crystal  space group  functional  bulk modulus [GPa]
tetragonal Ga2ZnLa3  No. 123  PET-MAD-S 1.6 (machine-learned potential)  47
rhombohedral In7PAs5Sb  No. 160  DFT-PBEsol  54
tetragonal Ag3YGe  No. 99  PET-MAD-S 1.6 (machine-learned potential)  81
cubic RhNbGe  No. 216  DFT-PBEsol  193
orthorhombic WErO4  No. 65  MACE-MPA-0 (machine-learned potential)  176
tetragonal AlInAg2Cu2Zr2  No. 115  MACE-MPA-0 (machine-learned potential)  123
tetragonal Ga2BaSb  No. 99  DFT-PBEsol  36
YZrC2  P4/mmm  MACE-MPA-0 (machine-learned potential)  164
cubic ZnMgK2F6  No. 225  PET-OMAD-S (machine-learned potential)  74
ScAgS2  P-421m  PET-OMAD-S (machine-learned potential)  76
Nb2MoRu4Ir  P4/mmm  MACE-MPA-0 (machine-learned potential)  250
cubic FeSc3O  No. 221  PET-OMat-S (machine-learned potential)  90
hexagonal AlZnHf4C2  No. 187  SevenNet-0 (machine-learned potential)  124
AgCaYF6  P3  DFT-PBEsol  93
trigonal SnNaAs  No. 156  PET-OMat-S+D3(BJ) (machine-learned potential)  31
monoclinic Pt2SrBa3I2  No. 6  DFT-r2SCAN  27
In5N2AsSb2  Cm  DFT-PBEsol  65
orthorhombic In2Al3As5  No. 44  PBE0  69
Mg2In3AlO8  R-3m  PET-OMAD-S (machine-learned potential)  144
rhombohedral Mg4BeS3Te2  No. 160  DFT-PBEsol  49
tetragonal NbHf3CN2  No. 107  DFT-PBEsol  237
tetragonal AuMnTiHf  No. 99  PET-OMat-S (machine-learned potential)  148
monoclinic Nb2Ta4C5N  No. 8  DFT-PBEsol  309
orthorhombic Sr2Si3Ge  No. 25  PET-OMat-S (machine-learned potential)  43
tetragonal Cu2PdHf2  No. 139  SevenNet-l3i5 (machine-learned potential)  155
La3AuGa2  P4/mmm  optPBE-vdW  56
BaSeSO6  R3  rVV10  7
Rb4Pd2As3P  Pm  MACE-MPA-0 (machine-learned potential)  23
rhombohedral Al3Ga2P2As3  No. 160  DFT-PBEsol  77
Sc2O2S  Immm  MACE-MPA-0 (machine-learned potential)  96
Mn2FeZn  F-43m  PET-OMat-S (machine-learned potential)  104
orthorhombic InCu2Y2  No. 71  PET-OMat-S (machine-learned potential)  72